DFT results

DFT-r2SCAN predicts that MnCo$_2$Al$_4$ in No. 166 has a reflectivity at 450 nm of 38 %, a reflectivity at 550 nm of 45 %, a reflectivity at 633 nm of 52 % and a reflectivity at 650 nm of 52 %. DFT-r2SCAN predicts that Hf3Zr2In in Cmmm has a reflectivity at 450 nm of 53 %, a reflectivity at 550 nm of 53 %, a reflectivity at 633 nm of 57 % and a reflectivity at 650 nm of 59 %. DFT-r2SCAN predicts that Mg$_3$IrPt$_2$ in No. 65 has a reflectivity at 450 nm of 59 %, a reflectivity at 550 nm of 66 %, a reflectivity at 633 nm of 69 % and a reflectivity at 650 nm of 69 %. DFT-r2SCAN predicts that La$_2$PtAg$_3$ in No. 25 has a reflectivity at 450 nm of 42 %, a reflectivity at 550 nm of 48 %, a reflectivity at 633 nm of 53 % and a reflectivity at 650 nm of 55 %. DFT-r2SCAN gives Ni$_2$P in No. 62 a reflectivity at 450 nm of 44 %, a reflectivity at 550 nm of 49 %, a reflectivity at 633 nm of 52 % and a reflectivity at 650 nm of 53 %. DFT-r2SCAN gives RhPtSb in No. 216 a reflectivity at 450 nm of 38 %, a reflectivity at 550 nm of 42 %, a reflectivity at 633 nm of 56 % and a reflectivity at 650 nm of 58 %. DFT-r2SCAN predicts that La8IrIn2 in C2/m has a reflectivity at 450 nm of 61 %, a reflectivity at 550 nm of 60 %, a reflectivity at 633 nm of 61 % and a reflectivity at 650 nm of 61 %. DFT-r2SCAN gives Ba$_2$Rh$_3$IrGe$_4$ in No. 115 a reflectivity at 450 nm of 42 %, a reflectivity at 550 nm of 43 %, a reflectivity at 633 nm of 50 % and a reflectivity at 650 nm of 51 %. DFT-r2SCAN predicts that BaAu$_3$Sn in No. 129 has a reflectivity at 450 nm of 49 %, a reflectivity at 550 nm of 50 %, a reflectivity at 633 nm of 56 % and a reflectivity at 650 nm of 57 %. DFT-r2SCAN gives Mn$_2$Fe$_7$ in No. 164 a reflectivity at 450 nm of 45 %, a reflectivity at 550 nm of 47 %, a reflectivity at 633 nm of 48 % and a reflectivity at 650 nm of 48 %. DFT-r2SCAN predicts that LaScRuSi$_2$ in No. 119 has a reflectivity at 450 nm of 48 %, a reflectivity at 550 nm of 51 %, a reflectivity at 633 nm of 53 % and a reflectivity at 650 nm of 53 %. DFT-r2SCAN gives EuTl2 in P63/mmc a reflectivity at 450 nm of 64 %, a reflectivity at 550 nm of 67 %, a reflectivity at 633 nm of 66 % and a reflectivity at 650 nm of 65 %.